| crystal | case | functional | remark | Eth (thermochemical, 0 K) [eV] |
|---|---|---|---|---|
| gas-phase electron-impact dissociative ionization e + SiCl3 → SiCl2⁺ + Cl + 2e | - | PBE0-D3(BJ)//ωB97X-D3(BJ) | not checked against measurements | 12.45 |
| gas-phase dissociative ionization e⁻ + SnMeCl → SnCl⁺ + CH3 + 2 e⁻ | - | ωB97M-V//ωB97X-D3(BJ) | not checked against measurements | 9.53 |
| gas-phase electron-impact dissociative ionization e + GeF2Cl → GeF2⁺ + Cl + 2e | - | PBE0-D3(BJ)//ωB97X-D3(BJ) | not checked against measurements | 13.16 |
| the gas-phase dissociative electron attachment e⁻ + Co(O)H → CoO + H⁻ | - | CCSD(T)//ωB97X-D3(BJ) | not checked against measurements; some of this molecule's thresholds have a large triples correction | 1.77 |
| gas-phase ion-pair formation e⁻ + YCl2(OiPr) → YCl2⁻ + OiPr⁺ (rearranged) + e⁻ | - | r²SCAN-D4//ωB97X-D3(BJ) | not checked against measurements | 9.44 |
| gas-phase dissociative ionization e⁻ + SiCpCl → SiCp⁺ + Cl + 2 e⁻ | - | PBE0-D3(BJ)//ωB97X-D3(BJ) | not checked against measurements | 9.48 |
| CoF(OH) + F⁻ channel of DEA to gaseous CoF2(OH) | - | PBE0-D3(BJ)//ωB97X-D3(BJ) | not checked against measurements | 0.00 |
| gas-phase dissociative ionization e⁻ + nPrCHO → CH2CHO⁺ (rearranged) + C2H5 + 2 e⁻ | parent molecule: butanal | B2GP-PLYP-D3(BJ)//ωB97X-D3(BJ) | this method's mean absolute error is over its lab check's limit | 12.49 |
| gas-phase ion-pair formation e⁻ + AlMe3(C2H4) → AlMe3⁻ + C2H4⁺ + e⁻ | - | CCSD(T)//ωB97X-D3(BJ) | not checked against measurements | 10.78 |
| MoO(OH)⁻ formation through loss of neutral OH in DEA to gaseous MoO(OH)2 | - | PBE0-D3(BJ)//ωB97X-D3(BJ) | not checked against measurements; a ground state's spin is unsure | 3.45 |
| gas-phase dissociative ionization e⁻ + n-C3F7 → C3F6 + F⁺ + 2 e⁻ | parent molecule: heptafluoropropyl radical | r²SCAN-D4//ωB97X-D3(BJ) | not checked against measurements | 20.24 |
| dissociative electron attachment to gas-phase IrH(PF3)2 forming PF3⁻ and IrH(PF3) | - | r²SCAN-D4//ωB97X-D3(BJ) | not checked against measurements | 2.32 |
| neutral loss of PH3 on electron ionization of gaseous Ni(CO)(PH3) (products: Ni(CO)⁺ + PH3 + 2 e⁻) | - | ωB97M-V//ωB97X-D3(BJ) | not checked against measurements; unsure, as CCSD(T) disagrees; the double hybrid and the other functionals disagree | 8.53 |
| gas-phase electron-impact dissociative ionization e + InH2(NiPr2) → InH(NiPr2)⁺ + H + 2e | - | B2GP-PLYP-D3(BJ)//ωB97X-D3(BJ) | not checked against measurements | 8.74 |
| gas-phase ion-pair formation e⁻ + ZrCl(NMe2) → Zr(NMe2)⁺ (rearranged) + Cl⁻ + e⁻ | - | CCSD(T)//ωB97X-D3(BJ) | not checked against measurements; a ground state's spin is unsure | 7.43 |
| gas-phase ion-pair formation e⁻ + TaCl3(OEt) → TaCl3⁻ + OEt⁺ (rearranged) + e⁻ | - | PBE0-D3(BJ)//ωB97X-D3(BJ) | not checked against measurements; a ground state's spin is unsure | 9.43 |